Simulation summary

Calculations on the band of the rock of CH2 bonded to two C (mixed with the Si-O stretch of OH bonded to Ir and Si; bend of CH bonded to two C and Ir; the 2nd highest in wavenumber of 5 such; one mode per cell) at the reacting site after the step O-H* + Ir(EtCp)(cod) → O-Ir(cod)* + EtCpH (cod = 1,5-cyclooctadiene) on OH-terminated α-cristobalite SiO<sub>2</sub>(101) with 4.9 single Si-OH groups per nm² (1.6 nm² surface cell) with r2SCAN+rVV10 (remark: not checked against measurements; the product may have lower forms) yield an infrared intensity (per cell, field normal to the surface) of 31 km/mol.
With PBEsol (partly with r2SCAN force constants) + T-matrix and Boltzmann transport, we obtain for the Mg<sub>Ga</sub> defect in corundum-type gallium sesquioxide (charge state +1, free-carrier scattering neglected, defect concentration 1 × 10²⁰ cm⁻³) (remark: the same calculation in r2SCAN missed its lab check on dopants that give free carriers; the defect's scattering is probably a little low) a mean phonon-defect scattering rate (1.5 THz) of 2.6 ns⁻¹, a mean phonon-defect scattering rate (2 THz) of 8.2 ns⁻¹, a mean phonon-defect scattering rate (3 THz) of 52 ns⁻¹, a mean phonon-defect scattering rate (4 THz) of 84 ns⁻¹, a mean phonon-defect scattering rate (6 THz) of 96 ns⁻¹ and a mean phonon-defect scattering rate (8 THz) of 140 ns⁻¹.
With r2SCAN, we obtain for Hf on Si's site next to Mg on Si's site in β-Si3N4 (space group P63/m) (charge 0) (remark: such values missed their lab check) an initial-state Si 2p binding-energy shift from the perfect crystal (one atom 4.4 Å from the defect's centre, the lower in value of 2 sorts there) of -0.66 eV, an initial-state Si 2p binding-energy shift from the perfect crystal (one atom 4.4 Å from the defect's centre, the higher in value of 2 sorts there) of -0.06 eV and an initial-state N 1s binding-energy shift from the perfect crystal (one atom 4.5 Å from the defect's centre) of 0.78 eV.
With r2SCAN, we obtain for the (B<sub>C</sub>–Ga<sub>Si</sub>) defect complex in 4H-carborundum (most stable geometry for each charge state) (remark: not checked against measurements) a lowest principal value of the elastic dipole (positive if it expands the crystal) (charge 0) of 2.7 eV, a middle principal value of the elastic dipole (positive if it expands the crystal) (charge 0) of 16.7 eV and a highest principal value of the elastic dipole (positive if it expands the crystal) (charge 0) of 17.7 eV.
Calculations on the H adatom on the Si-terminated ZrSi<sub>2</sub>(021) surface (axes c < a < b, 1.6 H atoms/nm², most stable site) with RPBE on rescaled rev-vdW-DF2 geometries (remark: the same calculation in rev-vdW-DF2 missed its lab check on pure metals) yield an adsorption energy (H taken from gaseous ½ H2, negative if exothermic) of -0.37 eV.
Calculations on the (Si<sub>Al</sub>–Y<sub>Al</sub>) defect complex in 2H-aluminium nitride (charge 0, spin 1/2, about C1 symmetry, nucleus: N with 1 Si at 1.81 Å and 3 Al at 1.90 to 1.96 Å, 1.81 Å from the atom with the most spin) with r2SCAN on HSE06 geometries yield a quadrupole coupling eQVzz/h of ¹⁴N of 0.95 MHz and a net spin on the atom (in its Voronoi cell) of 0.082 electrons.
Calculations on an O atom (bonded to 3 In; 2.85 Å from the defect) at an O vacancy with one H 3.2 Å away (charge -1; as H on metal; the missing O was bonded to 2 In, 1 Ga and 1 Zn; the metals nearest to the vacant site are Ga at 1.5 Å, In at 1.9 Å, In at 2.1 Å, Ga at 3.7 Å and In at 3.8 Å) in amorphous indium gallium zinc oxide with an atomic ratio of In:Ga:Zn = 4:1:1 with r2SCAN (remark: such values missed their lab check; a learned potential made the glass; it may ionize in a larger cell; metals trap two of the electrons, and in HSE06 such forms are almost never as stable as charge +1; includes a lasting rearrangement of the glass) yield a quadrupole coupling C_Q of ¹⁷O of 4.37 MHz and a field-gradient asymmetry η of 0.30.
With LDA, we obtain for perovskite BaTiO3 with 2 K for Ba and 2 Nb for Ti in 8 formula units (one quasi-random cell, stress-free, space group Cm, pseudocubic axes a ≤ b ≤ c, single domain at 0 K and fixed strain) (remark: the same calculation in r2SCAN+rVV10 missed its lab check; seems to include a switch that may be irreversible; the cell is polar, so this may be a frozen ferroelectric's response) a permittivity between fields of ±1 MV/cm (along b) of 196, a polarization induced by 1 MV/cm (along b, in the stiffer sense) of 7.63 μC/cm², an energy density stored at 1 MV/cm (along b, in the stiffer sense) of 3.55 J/cm³, a polarization induced by 1 MV/cm (along b, in the softer sense) of 26.96 μC/cm² and an energy density stored at 1 MV/cm (along b, in the softer sense) of 7.77 J/cm³.